Simulation summary

Measurements on WO2 (P21/c) find a work function of 4.95 eV. When the (101) face of rutile-type tungsten dioxide (slab thickness = 4.7 Å) is calculated with DFT-PBEsol, the work function is 3.88 eV. When the (101̄0) face of Mg₃RhAl₃Si₂ in P6̄2m, no. 189 (slab thickness = 5.8 Å) is calculated with DFT-r2SCAN, the work function is 4.29 eV. We ran DFT-HSE06 on the (110) face of Au₈Ga₂Sb in C2/m, no. 12 (slab thickness = 3.7 Å) and found that its work function is 4.77 eV. When the (110) surface of Rh3Co7 in Amm2 (3.9 Å film) is calculated with DFT-r2SCAN, the work function is 4.47 eV. When a nanosheet of ordered Hf₀.₅Zr₀.₅VSe₄ in C2/m, no. 12 (2 monolayers) is calculated with r2SCAN+D3(BJ), the work function is 5.82 eV. We ran vdW-DF2 on the (010) face of Sc₃Rh in Pnma, no. 62 (slab thickness = 4.2 Å) and found that its work function is 2.13 eV. We ran DFT (LDA) on the (0001) face of Cr₃N₂ in R3̄c, no. 167 (slab thickness = 4.7 Å) and found that its work function is 5.89 eV. We ran DFT-HSE06 on a (100) slab of Mo₂RuNi (film thickness ca. 8 Å, Miller indices {110} in the underlying tetragonal lattice, Pt substitution at the outermost Ni positions) and found that its work function is 4.65 eV. We ran DFT (LDA) on the (010) face of CaCuIn₂ in Cmcm, no. 63 (slab thickness = 16.0 Å) and found that its work function is 2.81 eV. We ran r2SCAN+SOC on the (001) face of Ta₂AlO₆ in P4₂/mnm, no. 136 (slab thickness = 8.9 Å) and found that its work function is 4.27 eV. We ran DFT-HSE06 on the (110) face of WIr₂Al in P4/mmm, no. 123 (slab thickness = 10.0 Å) and found that its work function is 4.79 eV. We ran r2SCAN+D3(BJ)-ATM on the (001) face of Ta₂Ti₃C₅ in Immm, no. 71 (slab thickness = 7.7 Å) and found that its work function is 3.73 eV. When the (110) face of MgTiIrAl in F4̄3m, no. 216 (slab thickness = 17.5 Å) is calculated with WC, the work function is 4.11 eV. When an As atom occupying a S lattice site (AsS) in a sheet of HfZr₂S₃Se₃ (on 1 of 12 sublattice sites) is calculated with DFT-HSE06 (remark: doubtful), the work function is 6.15 eV. We ran DFT-PBEsol on the (010) face of HfZr₄CN₄ in Imm2, no. 44 (slab thickness = 6.8 Å) and found that its work function is 2.52 eV. We ran DFT-PBEsol on the (100) surface of ScNi2Ge2 in I4/mmm (7.7 Å film) and found that its work function is 4.42 eV. We ran AM05 on the (100) face of Pt₂Pd₂Ni₅ in C2/m, no. 12 (slab thickness = 10.4 Å) and found that its work function is 4.54 eV. We ran vdW-DF-C09 on the (311) face of Cu3Au-type TiIr₃ (slab thickness = 5.8 Å) and found that its work function is 4.36 eV. We ran DFT-HSE06 on the (101) face of VMo₄GeSi₂ in I4/mcm, no. 140 (slab thickness = 10.8 Å) and found that its work function is 4.32 eV. When the (112̄0) face of B₂PSb in R3m, no. 160 (slab thickness = 5.2 Å) is calculated with vdW-DF-cx, the work function is 5.35 eV. When the (110) surface of Heusler HfPd2Sn in Fm-3m (9.2 Å film) is calculated with DFT-r2SCAN, the work function is 4.28 eV. When the (100) face of CrIr in Cmmm, no. 65 (slab thickness = 11.4 Å) is calculated with DFT-PBEsol, the work function is 4.76 eV. We ran DFT-PBEsol on the (110) face of Hf₂Zr₂NbN₅ in I4mm, no. 107 (slab thickness = 6.7 Å) and found that its work function is 2.40 eV. We ran DFT-PBEsol on the (001) surface of TiAs in P213 (12.5 Å film) and found that its work function is 4.24 eV. When the (101̄0) face of Ti₇Ni₃ in P6₃mc, no. 186 (slab thickness = 13.5 Å) is calculated with DFT-HSE06, the work function is 3.26 eV. When the (110) face of Hf₂TaNi in P4/mmm, no. 123 (slab thickness = 6.6 Å) is calculated with r2SCAN+rVV10, the work function is 4.21 eV. When the (001) surface of Ir2Ni in I4/mmm (16.2 Å film) is calculated with vdW-DF3-opt1, the work function is 5.89 eV. When a (110) slab of Ti₂WRh (thickness: approx. 9 Å) is calculated with DFT-HSE06, the work function is 4.46 eV. When the (010) face of Pt₃S₄Te₂ in C2/m, no. 12 (slab thickness = 11.3 Å) is calculated with DFT-HSE06, the work function is 5.68 eV. When a (112̄0) slab of Ge₄C (≈7-Å-thick layer, film plane {110} in the underlying cubic frame, outermost Ge exchanged for Si) is calculated with DFT (LDA), the work function is 4.76 eV. We ran HISS+SOC on a (101̄0) slab of Nb₂RuAl₃ (ca. 13 Å thick, in the ordered crystal's own setting, outermost Al sites occupied by Ti) and found that its work function is 3.95 eV. We ran DFT-HSE06 on a (110) film of Zr2MnRh (about 11 Å thick, with Ti for the outermost Mn) (remark: doubtful) and found that its work function is 4.35 eV.